ωB97X-D3(BJ) gives the reactant complex of the gas-phase ligand exchange HfI4 + SiH(CH3)3 → HfHI3 + SiI(CH3)3 (singlet) a Si-I distance (bond that the reaction forms) of 3.99 Å and a Si-I Mayer bond order (bond that the reaction forms) of 0.00.